First-principles data

r2SCAN on HSE06 geometries run on C [Fd-3m], Al on C's site next to Be on C's site, charge 0, spin 1/2, about Cs symmetry, nucleus: C with 4 C at 1.50 to 1.55 Å, 1.5 Å from the atom with the most spin (remark: in a test radical the isotropic part was over 25% off the all-electron value) finished: isotropic ¹³C hyperfine coupling a = -11.4 MHz, axial ¹³C hyperfine coupling b (A∥ = a + 2b) = 1.43 MHz
DD-PBE0 on HSE06 geometries run on 4H-SiC, Pd_{Si} defect, 4H polytype, charge -1, spin 3/2, on the hexagonal site of Si, about C3v symmetry, nucleus: C with 4 Si at 1.87 to 1.90 Å, 4.79 Å from the atom with the most spin, mean of 3 alike finished: isotropic ¹³C hyperfine coupling a = 3.92 MHz, axial ¹³C hyperfine coupling b (A∥ = a + 2b) = 0.69 MHz, net spin on the atom (in its Voronoi cell) = 0.018 electrons